{"formula": "Ga₄Se₃S", "sg": "P6₃mc", "xc": "r²SCAN+D3(BJ)", "volume [Å^3/atom]": 24}
{"formula": "manganese(II) perrhenate", "sg": "P3̄m1", "case": "(0001) biaxial strain, ε = +0.5%", "xc": "r²SCAN+rVV10", "remark": "not the ground state", "volume [Å^3/atom]": 16}
{"formula": "AuNiP", "sg": "P4/nmm", "case": "constrained to the RhNiP lattice", "xc": "GGA-PBEsol", "calculated E_gap [eV]": 0.0}
{"formula": "UNi₅Si₃", "sg": "P4/mmm", "xc": "HSE03", "density of states within about 0.2 eV of the Fermi energy [states/eV per atom]": 0.406, "spin polarization around the Fermi energy [%]": -0.28, "largest on-site spin moment [μ_B]": 1.992}
{"formula": "4H-ZnS", "sg": "P63mc", "case": "+1% biaxial strain in the (11-20) plane", "xc": "G0W0+BSE", "power reflection coefficient at 589 nm [%]": 19.27, "refractive index n (λ = 589 nm)": 2.565, "lab value": "unstrained ZnS (phase not stated): refractive index = 2.356 (298 K)"}
{"formula": "W2MoSe6", "sg": "P-6m2", "case": "at 0.5 GPa", "xc": "r²SCAN+D3(BJ)", "hole conductivity effective mass (directional harmonic mean) [m0]": 0.888}
{"formula": "Pd₂NiGa", "sg": "P4/mmm", "xc": "r²SCAN", "magnetic moment per atom [Bohr magnetons per atom]": 0.2}
{"formula": "Ba₂BiTaO₆", "sg": "R3̄", "case": "at p = 6 GPa", "xc": "HSE", "volumetric strain [%]": -3.941}
{"formula": "MnRu", "sg": "Imma", "xc": "BEEF-vdW", "density of states within about 0.2 eV of the Fermi energy [states/eV per atom]": 1.014, "avg. Fermi velocity v_F [10⁵ m/s]": 2.944, "spin polarization around the Fermi energy [%]": 25.96, "largest on-site spin moment [μ_B]": 3.211}
{"formula": "TaNiGa", "sg": "P6̄2m", "xc": "r²SCAN", "mass density [g/cc]": 12.18, "average nearest-neighbor distance ⟨d_NN⟩ [Å]": 2.466, "cell parameter a [Å]": 6.294, "c lattice constant [Å]": 3.690, "minimum nearest-neighbour distance for Ni [Å]": 2.388}
{"formula": "MgScPt₄Ge₂", "sg": "Amm2", "xc": "optB88-vdW", "density of states within about 0.2 eV of the Fermi energy [states/eV per atom]": 0.330}
{"formula": "Nb₈Re", "sg": "I4/mmm", "xc": "r²SCAN", "elastic constant C33 [GPa]": 279.2, "elastic constant C44 [GPa]": 19.14, "Poisson's ratio (Voigt–Reuss–Hill average)": 0.432, "aggregate compressional wave velocity V_P [km s⁻¹]": 4.852, "v_t (polycrystal) [km s⁻¹]": 1.680, "elastic Debye temperature θ_D [K]": 218.8}
{"formula": "magnesium gallium selenide", "sg": "R3m", "xc": "SevenNet-0 (machine-learned potential)", "ΔE_f [eV per atom]": -0.7}
{"formula": "AgSnSb", "sg": "F4̄3m", "xc": "GGA-PBEsol", "minimum optical phonon frequency ω_min at the Γ point (imaginary modes negative) [cm-1]": 77.53}
{"formula": "LuNbS4", "sg": "C2/c", "xc": "SevenNet-0 (machine-learned potential)", "ΔE_f [eV per atom]": -1.2}
{"formula": "zinc telluride", "sg": "P6₃mc", "case": "(0001) biaxial strain, ε = +1%", "xc": "r²SCAN", "E_strained − E_unstrained [meV atom⁻¹]": 1.707, "average in-plane stress (σ_xx + σ_yy)/2 (tensile > 0) [GPa]": 1.006}
{"formula": "KNiO₆I", "sg": "P312", "case": "ε_[0001] = +2.4%, uniaxial", "xc": "r²SCAN", "E_strained − E_unstrained [meV atom⁻¹]": 0.961, "uniaxial stress (+ tensile, − compressive) [GPa]": 1.257}
{"formula": "C₂₈H₁₄Cl₂N₄", "sg": "P1̄", "case": "(001) biaxial strain, ε = +1.5%", "xc": "CAM-B3LYP", "remark": "doubtful: the k-mesh, or the interpolation on it, may be too coarse", "calculated E_gap [eV]": 1.7}
{"formula": "NbRu₅Al₄", "sg": "P4/mmm", "xc": "r²SCAN", "volume [Å^3/atom]": 14}
{"formula": "Nb2O5", "sg": "P-1", "xc": "rev-vdW-DF2", "calculated lowest direct bandgap [eV]": 2.972, "lab value": "Nb2O5 (orthorhombic, Pbam): band gap = 3.5 eV"}
{"formula": "HfTiCSi", "sg": "Pm", "case": "+3% biaxial strain in the (100) plane, other dimensions held", "xc": "PET-OMAD-S (machine-learned potential)", "E_strained − E_unstrained [meV atom⁻¹]": 27.45, "average in-plane stress (σ_xx + σ_yy)/2 (tensile > 0) [GPa]": 9.762}
{"formula": "Mn₂V₃AlS₈", "sg": "R3̄m", "xc": "r²SCAN", "magnetic moment per atom [Bohr magnetons per atom]": 0.3}
{"formula": "Sr₂Cu₃O₅", "sg": "Cmmm", "case": "(010) biaxial strain, ε = -2%", "xc": "r²SCAN", "longest Sr bond length in the first coordination shell [Å]": 2.642, "ε_zz (z normal to the (010) plane) [%]": 1.671}
{"formula": "La₂GaAl₄Si", "sg": "Amm2", "xc": "r²SCAN", "incompressibility [GPa]": 70}
{"formula": "Ta₅Sb", "sg": "Cmmm", "xc": "r²SCAN", "ΔE_f [eV per atom]": -0.1}
{"formula": "vanadium monosulfide", "sg": "Fm3̄m", "xc": "HSE", "remark": "not the ground state; doubtful: it includes the strain energy of another functional's geometry", "ΔE_f [eV per atom]": -1.5, "lab value": "VS (phase not stated): formation enthalpy = -45 kcal/mol (298 K)"}
{"formula": "Rh5Cu2", "sg": "Immm", "xc": "PET-OMAD-S (machine-learned potential)", "volume [Å^3/atom]": 13}
{"formula": "Pt₅PdCo₆", "sg": "Immm", "case": "+2.4% biaxial strain parallel to (001), zero out-of-plane strain", "xc": "GGA-PBEsol", "calculated E_gap [eV]": 0.0}
{"formula": "CrAu₂", "sg": "I4/mmm", "case": "ε_[001] = -1.2%, uniaxial", "xc": "HSE", "density of states within about 0.4 eV of the Fermi energy [states/eV per atom]": 0.270, "largest on-site spin moment [μ_B]": 3.923}
{"formula": "BaCuNiF₆", "sg": "C2", "xc": "GGA-PBEsol", "calculated E_gap [eV]": 0.2}
{"formula": "CoAl₆Ge₂", "sg": "P6̄", "xc": "MACE-MPA-0 (machine-learned potential)", "minimum optical phonon frequency ω_min at the Γ point (imaginary modes negative) [cm-1]": -75.92}
{"formula": "In₅P₂As₃", "sg": "I4̄m2", "xc": "PET-OMat-S (machine-learned potential)", "incompressibility [GPa]": 52}